DFT results

When rhombohedral CrF6Mg (R-3, rhombohedral) is calculated with r²SCAN+U, the incompressibility is 28 GPa.
When Heusler MnNi2Sb (Fm-3m, cubic) is calculated with r2SCAN, the G-modulus is 29 GPa and the Young's modulus E is 82 GPa.